- NbW3Mo2 in Imma, (110) surface, 8.1 Å film: r²SCAN surface formation energy 3.61 J/m^2
- Au1 Pt2 Sr6 in P-31m, (11-20)-oriented surface, film 11.1 angstroms in thickness: HISS (remark: doubtful: it includes the strain energy of another functional's geometry) surface formation energy 0.57 J/m^2
- barium hexafluorosilicate in R-3m, (11-20)-oriented surface, film 14.4 angstroms in thickness: HSE computed bandgap 9.25 eV
- O4 Rh1 Sb1 in I4_1md, (100)-oriented surface, film 9.8 angstroms in thickness: HSE (remark: doubtful) electron affinity 6.28 eV
- Au2 Yb1 in I4/mmm, (110)-oriented surface, film 7.8 angstroms in thickness: r²SCAN (remark: doubtful) average distance from each atom to its closest neighbor 2.964 Å, closest atom–atom distance 2.899 Å
- In1 Mn3 Pd4 in I4/mmm, Cd replacing In, 1 out of 4: GGA-PBEsol a-axis length 4.012 Å, c lattice constant 14.64 Å, average bond length at the dopant site (12 nearest neighbors) 2.790 Å, atomic volume change ΔΩ/Ω0 -0.140 %
- Cu7 Ni2 in P-62m: EAM (force field) compression modulus 133 GPa
- ZrSn2S2Se4 in P3m1, Bi substituting for Sn (next to 3 S and 3 Se), 1 in 8: LDA (remark: doubtful: it includes the strain energy of another functional's geometry) ΔE_sub 1.06 eV
- B1 Ca1 Co2 P1 in I4mm, Fe replacing Co, 1 out of 10: optB88-vdW N(E) within ~0.4 eV of EF 0.458 states/eV per atom
- Bi1 In3 Te4 in Pmmn, Pb replacing In (site 2 of 2), 1 out of 12: PET-OMAD-S (machine-learned potential) ΔE_sub -0.10 eV
- Ca1 Hf1 P4 Y2 in P2/m, neutral Hf on the Y site (site 1 of 2), 32-atom cell, chemical potentials of the pure elements: r²SCAN formation enthalpy 1.37 eV
- Ba1 La2 O4 in Fd-3m, Hf replacing La, 1 out of 8: HSE (remark: doubtful) net spin magnetization integrated over the cell 0.000 μ_B, largest atomic spin magnetic moment 0.000 μ_B